- free-standing 2H-WS2 monolayer with Ir at the W site: r2SCAN+rVV10 (remark: not checked against measurements) formation energy of the uncharged defect relative to face-centred cubic iridium and body-centred cubic tungsten 4.21 eV
- In on B's site beside a vacancy of N in free-standing monolayer h-BN: rev-vdW-DF2 (remark: depends on the cell's size; not checked against measurements) formation energy when neutral (from solid In, α-B and N2 gas) 9.42 eV
- O_ads on free-standing monolayer penta-PdS2: rev-vdW-DF2 (remark: not checked against measurements) E_f(q = 0), O2 gas reference -1.07 eV
- As_S in free-standing monolayer 1T-HfS2: rev-vdW-DF2 (remark: a lower bound, as the guest's own compounds aren't counted; not checked against measurements) defect formation energy in the neutral charge state, Hf-rich limit, elemental solid As reference 0.64 eV, defect formation energy in the neutral charge state, S-rich limit, elemental solid As reference 3.00 eV
- an adatom of Pd on free-standing monolayer 2H-WSe2: hybrid DFT (HSE06) (remark: a hybrid suits the metal reservoir poorly; not checked against measurements) defect formation energy in the neutral charge state, with the Pd chemical potential set by fcc Pd 1.60 eV
- free-standing 2H-MoTe2 monolayer with C at the Te site: r2SCAN+rVV10 (remark: a lower bound, as the guest's own compounds aren't counted; not checked against measurements) E_form (neutral), Mo-rich, C from graphite 2.16 eV, E_form (neutral), Te-rich, C from graphite 2.49 eV
- free-standing 2H-MoS2 monolayer with Nb at the Mo site: r2SCAN+rVV10 (remark: a lower bound, as the guest's own compounds aren't counted; not checked against measurements) formation energy of the neutral defect under Mo-rich conditions, with μ_Nb referenced to bcc Nb -0.38 eV, formation energy of the neutral defect under S-rich conditions, with μ_Nb referenced to bcc Nb -3.16 eV
- O on Se's site in free-standing monolayer MoSSe (Janus 2H): rev-vdW-DF2 (remark: not checked against measurements) neutral defect formation energy referenced to O2 gas and solid Se -1.88 eV
- F_Se in free-standing monolayer 1T-PtSe2: r2SCAN+rVV10 (remark: a lower bound, as the guest's own compounds aren't counted; not checked against measurements) neutral dopant formation energy in Pt-rich conditions with F2(g) as the F reference -1.34 eV, neutral dopant formation energy in Se-rich conditions with F2(g) as the F reference -0.81 eV
- Ag on Pd's site beside a vacancy of Se in free-standing monolayer PdSe2 (pentagonal): hybrid DFT (HSE06) (remark: a hybrid suits the metal reservoir poorly; not checked against measurements) formation energy when neutral (from fcc Ag, fcc Pd and solid Se) 3.26 eV
- Cl_Se in free-standing puckered monolayer SnSe: r2SCAN+rVV10 (remark: depends on the cell's size; a lower bound, as the guest's own compounds aren't counted; not checked against measurements) neutral dopant formation energy in Sn-rich conditions with Cl2(g) as the Cl reference -0.51 eV, neutral dopant formation energy in Se-rich conditions with Cl2(g) as the Cl reference 0.14 eV
- In_Sn in free-standing monolayer 1T-SnS2: r2SCAN+rVV10 (remark: not checked against measurements) formation enthalpy of the neutral defect relative to solid In and α-Sn 0.87 eV